{"compound": "Ta5Nb3", "space_group": "P4/mmm", "method": "DFT-PBEsol", "incompressibility [GPa]": 198}
{"compound": "Tl2GeSeTe", "space_group": "P21/m", "method": "DFT-PBEsol", "incompressibility [GPa]": 20}
{"compound": "orthorhombic YNiB2", "space_group": "Amm2, #38", "method": "DFT-PBEsol", "incompressibility [GPa]": 138}
{"compound": "orthorhombic NbCuNi6", "space_group": "Cmmm, #65", "method": "DFT-PBEsol", "incompressibility [GPa]": 221}
{"compound": "cubic LaPt4Ag", "space_group": "F-43m, #216", "method": "PET-MAD-S 1.6 (machine-learned potential)", "incompressibility [GPa]": 146}
{"compound": "orthorhombic Pb3Si5", "space_group": "Pmm2, #25", "method": "PET-MAD-S 1.6 (machine-learned potential)", "incompressibility [GPa]": 57}
{"compound": "monoclinic Cd8S6TeSe", "space_group": "Pm, #6", "method": "Stillinger-Weber (force field)", "incompressibility [GPa]": 57}
{"compound": "tetragonal YAuZn2Ga", "space_group": "I-4m2, #119", "method": "DFT-r2SCAN", "incompressibility [GPa]": 96}
{"compound": "trigonal CoPd2Si6", "space_group": "P-3m1, #164", "method": "PET-OMat-S (machine-learned potential)", "remark": "doubtful: it relaxed to a cell whose proportions differ from the given one's by over 8%", "incompressibility [GPa]": 134}
{"compound": "orthorhombic InAl5As6", "space_group": "C222, #21", "method": "DFT-HSE06", "incompressibility [GPa]": 73}
{"compound": "orthorhombic Pd5Tl", "space_group": "Cmmm, #65", "method": "PET-OMat-S (machine-learned potential)", "incompressibility [GPa]": 140}
{"compound": "Ge2Zn3O5", "space_group": "Cm", "method": "DFT-PBEsol", "incompressibility [GPa]": 35}
{"compound": "Na3ZnF6", "space_group": "C2/m", "method": "PET-MAD-S 1.6 (machine-learned potential)", "incompressibility [GPa]": 52}
{"compound": "orthorhombic Sn3Si6C", "space_group": "Imm2, #44", "method": "DFT-PBEsol", "incompressibility [GPa]": 80}
{"compound": "BaO4", "space_group": "C2/c", "method": "DFT-PBEsol", "incompressibility [GPa]": 55}
{"compound": "cubic MgScIrCu", "space_group": "F-43m, #216", "method": "MACE-MPA-0 (machine-learned potential)", "incompressibility [GPa]": 115}
{"compound": "monoclinic Cs2Pb2BrCl5", "space_group": "Cm, #8", "method": "PET-OMat-S (machine-learned potential)", "incompressibility [GPa]": 17}
{"compound": "monoclinic Cs2Ag2HfSe2S2", "space_group": "C2, #5", "method": "DFT-PBEsol", "incompressibility [GPa]": 25}
{"compound": "rhombohedral Hf2V3Pt", "space_group": "R-3m, #166", "method": "DFT-HSE06", "incompressibility [GPa]": 194}
{"compound": "hexagonal PtZn2Si", "space_group": "P6_3/mmc, #194", "method": "PET-OMat-S (machine-learned potential)", "incompressibility [GPa]": 128}
{"compound": "tetragonal ZrRuPdGa", "space_group": "I-4m2, #119", "method": "DFT-PBEsol", "incompressibility [GPa]": 190}
{"compound": "tetragonal La2YSnN", "space_group": "P4/mmm, #123", "method": "DFT-PBEsol", "incompressibility [GPa]": 82}
{"compound": "tetragonal RuRh3Sn8", "space_group": "P422, #89", "method": "DFT-PBEsol", "incompressibility [GPa]": 129}
{"compound": "tetragonal MgAl2Se4", "space_group": "I-42m, #121", "method": "DFT-HSE06", "incompressibility [GPa]": 39}